Crystal  Method  Nearest H neighbor distance in the transition-state geometry of the most favorable hop [Å]  Elevation above the unadsorbed surface's outermost atom at the activated state of the easiest hop [Å]  Bader charge at the saddle point of the lowest-barrier hop [e]  Absolute value of the Hirshfeld-projected spin moment on the adatom, easiest-hop TS [μ_B]
single Zn adatom on Si(100)-(2×1), with one OH and one H on each dimer, and every OH on the same side of the row  r2SCAN+rVV10  2.94  1.60  0.02  0.00